First-principles data

formula	symmetry	system	theory	volume [Å^3/atom]
Si4GeSn3	R3m	-	PET-MAD-S 1.6 (machine-learned potential)	25.6
HfNb5N6	C2/m	+0.75% uniaxial strain along [100]	GGA-PBE	11.0